Calculated properties

crystal, symmetry, system, method, remark, net moment [μB/atom], experiment
Ga₂RuMn, No. 123, -, GGA-PBE, -, 0.64, -
copper chromium disulfide, No. 166, -2% axial strain in the [0001] direction, GGA-PBEsol, -, 0.00, -
V₂Na₂O₅F₂, No. 15, -, r²SCAN, -, 0.00, -
VSe, P63/mmc, -, PW91, -, 0.99, -
CoAg₃, No. 44, cell parameters taken from Ru₃Co, WC, -, 0.36, -
EuPbTe2, R-3m, -, GGA-PBE, -, 1.75, -
Ru2Co3Al5, P-6m2, -, DFT-LDA, -, 0.14, -
layered MnLi₂O₃, No. 12, -1.5% axial strain in the [100] direction, GGA-PBEsol, not the ground state, 0.50, -
GaAgCo, No. 156, "spin-polarized, FM", GGA-PBEsol, -, 0.37, -
TiReS2Se2, P-6m2, -, DFT-LDA, -, 0.03, -
FeCo6Pt, P4/mmm, -, revPBE, -, 1.60, -
FeNi₃, No. 166, (0001)-plane biaxial strain: +2%, GGA-PBE, -, 1.10, "unstrained FeNi3 (Cu3Au type, Pm-3m): saturation moment per atom = 1.2 μB (ordered, approximate)"
NbVO₄, No. 65, -, DFT-LDA, -, 0.29, -
NaGdO2, I41/amd, +2% biaxial strain in the (001) plane, r2SCAN0, -, 1.75, -
tricobalt carbide, No. 62, -3.6% axial strain in the [100] direction, r²SCAN, -, 0.92, -
Zn₆MnV, No. 123, (001)-plane biaxial strain: -2.4%, GGA-PBEsol, doubtful, 0.18, -
Ni₂SrP₄, No. 70, -, GGA-PBE, -, 0.00, -
Fe3Pd, P-6m2, -, revPBE, -, 2.01, -
VLiO₂, No. 141, -, GGA-PBE, -, 0.00, -
VMnAgO₅, No. 31, -, PBE+U, -, 0.38, -
HfCrAgS₄, No. 10, +1.6% axial strain in the [100] direction, HSE03, -, 0.43, -
NiO, -, "sheet, on the lattice of SnO", DFT-LDA, -, 0.00, -
HfVTi2O8, Cmmm, -1.6% uniaxial strain along [100], GGA-PBEsol, -, 0.08, -
NiPtFe₂, No. 99, +3% axial strain in the [001] direction, GGA-PBEsol, -, 1.59, -
VLiNBr, No. 187, -, DFT-LDA, -, 0.09, -
VGaLiS₄, No. 74, "biaxially strained by +3% in the (100) plane, cell otherwise fixed", GGA-PBEsol, -, 0.14, -
FeAuTe₂, No. 187, P = 2 GPa, GGA-PBEsol, -, 0.77, -
CuZnVO4, P4122, -, PBE+U, -, 0.00, -
iron distannide, No. 69, -, PW91, -, 0.00, -
Bi2CoAlO6, Pmm2, -2.4% biaxial strain in the (001) plane, rev-vdW-DF2, not the ground state, 0.40, -
low-temperature 2H-barium manganese trioxide, -, -, GGA-PBE, -, 0.60, -
half-Heusler NiTbSb, -, -, r²SCAN, -, 2.00, -